Simulation summary

Crystal, Space group, Functional, Remark, Result
Li2CdSiS2Se2, No. 6, HSE06, doubtful: it includes the strain energy of another functional's geometry, relative energy vs. Fmm2 ordering 1.295 meV per atom
SrAg2S2, No. 139, PBEsol, without LO-TO splitting, highest optical phonon frequency at Γ 271 cm⁻¹